bare (111)-oriented iridium surface, surface Ir atom (bonded to 9 Ir, and to Cl of the adsorbate; level with the adsorbate-free surface's top heavy atom; one of 3 alike) beside the adsorbed product of the step AlCl3 → AlCl2* + Cl*, at a coverage of 0.98/nm² / RPBE ΔSCF on r²SCAN+rVV10 geometries (remark: its lab check passed, but had no case like this; the product may have lower forms) / Ir 4f7/2 binding energy (referenced to the Fermi level, calibrated to one measured line): 60.43 eV / Ir 4f7/2 binding energy shift relative to the substrate peak: -0.38 eV